[rev-vdW-DF2] Hf(HI)(NH)I3 adsorbed on Hf/N-terminated HfN(100) (remark: the program warned about an electronic state; some starts fell apart, so it may be short-lived): shortest bond from adsorbate Hf to surface N = 2.19 Å, shortest bond from adsorbate Hf to surface Hf = 3.09 Å, shortest bond from adsorbate I to surface Hf = 2.97 Å, shortest bond from adsorbate N to surface Hf = 2.11 Å, longest Hf-I bond length within the adsorbate = 3.20 Å, I-H bond length within the adsorbate = 1.64 Å